DFT results

CoCuSn4 (P4/mmm) by r2SCAN -> ΔE$_{f}$ 0.07 eV/atom
orthorhombic PtV$_{5}$ (No. 65) by SevenNet-0 (machine-learned potential) -> average volume per atom 13.8 Å³ per atom
tetragonal InAg$_{2}$Au (No. 139) by PBEsol -> elastic tensor component C$_{13}$ 100.9 GPa, elastic tensor component C$_{33}$ 135.7 GPa, elastic tensor component C$_{44}$ 38.29 GPa, Poisson's ratio (Voigt–Reuss–Hill average) 0.392
InGa2AlN2As2 (Pm), at 6 GPa by PBEsol -> DOS near E$_{F}$ (about ±0.2 eV) 0.171 states/eV per atom
Al2PSb (R3m), -1.5% biaxial strain in the (10-10) plane by r2SCAN -> elastic strain energy 5.098 meV/atom, avg. in-plane stress (+ = tension) -2.227 GPa
hexagonal AlTaZrC (No. 187) by PET-MAD-S 1.6 (machine-learned potential) -> Debye temperature Θ$_{D}$ from the average sound velocity 455.4 K
cubic NiWTi$_{2}$ (No. 225) by HSEsol+SOC -> elastic tensor component C$_{44}$ 83.42 GPa, Poisson's ratio (Voigt–Reuss–Hill average) 0.300, speed of sound (longitudinal, polycrystalline) 5.680 km s⁻¹, transverse elastic wave velocity in the polycrystal 3.037 km s⁻¹, Debye temperature Θ$_{D}$ from the average sound velocity 418.0 K
monoclinic TiHfSi$_{4}$C$_{6}$ (No. 8) by r2SCAN -> ΔE$_{f}$ -0.22 eV/atom
trigonal Mo$_{3}$TiSe$_{2}$Te$_{6}$ (No. 156) by r2SCAN+rVV10 (remark: without LO-TO splitting) -> maximum zone-center phonon frequency (no LO-TO splitting) 326 cm^-1
monoclinic Si$_{3}$GeC$_{6}$ (No. 8) by vdW-DF-cx (remark: doubtful: it includes the strain energy of another functional's geometry) -> ΔE$_{f}$ 0.66 eV/atom
hexagonal Ag$_{2}$ZnLu$_{3}$Li$_{3}$ (No. 174) by vdW-DF-cx -> DOS near E$_{F}$ (about ±0.4 eV) 0.815 states/eV per atom
tetragonal Li$_{6}$SbAs (No. 129), 2 + 2 superlattice by PBEsol -> density ρ 3.173 g/cm³, mean nearest-neighbour (NN) spacing 2.703 Å, a 4.452 Å, unit-cell parameter c 12.59 Å, average distance from Sb to its 8 nearest neighbors 2.783 Å, average distance from As to its 8 nearest neighbors 2.671 Å
orthorhombic Mn$_{2}$B$_{2}$Si (No. 65), -2.4% biaxial strain in the (001) plane by r2SCAN -> a 2.824 Å, lattice parameter b 10.38 Å, unit-cell parameter c 2.755 Å, density ρ 6.558 g/cm³, mean nearest-neighbour (NN) spacing 1.947 Å, shortest center-to-vertex distance in the Si coordination polyhedron 2.130 Å
tetragonal Al$_{2}$S$_{2}$Te (No. 109) by PET-OMAD-S (machine-learned potential) -> average volume per atom 24.9 Å³ per atom
monoclinic Ca$_{4}$O$_{3}$F$_{2}$ (No. 12) by r2SCAN -> ΔE$_{f}$ -3.49 eV/atom
trigonal Al$_{3}$Au$_{2}$ (No. 164) by r2SCAN -> average volume per atom 17.6 Å³ per atom